Q: What does transition-state theory on optB88-vdW//r²SCAN+rVV10 (no better than guessing on published processes) give for the initial uptake of Mo(CO)6 with no inhibitor on Si0.5Ge0.5(100)-(2×1), with one H on each dimer atom versus amorphous SiO2 with 4.1 OH per nm² (at 10 Pa precursor) (remark: r2SCAN+rVV10 missed its lab check on sticking probabilities; first steps on ideal surfaces, not a film's selectivity; one patch of a glass that a learned potential made; the slab has a lower form; this approach missed its lab check on selectivity)?
A: The log10 of the uptake rate on H-terminated SiGe over that on SiO2 (150 °C) is -6.2, the log10 of the uptake rate on H-terminated SiGe over that on SiO2 (250 °C) is -4.7 and the log10 of the uptake rate on H-terminated SiGe over that on SiO2 (350 °C) is -3.8.